- elpasolite cesium silver antimony chloride, at 2 gigapascals: MS2 theoretical E_g^dir 2.482 eV
- beta-silicon carbide, (001)-plane biaxial strain: +1%, cell clamped out of plane: GW (G0W0 from PBE) theoretical E_g^dir 5.558 eV [measured: unstrained SiC (cubic, F-43m): smallest direct gap = 6.0 eV (300 K)]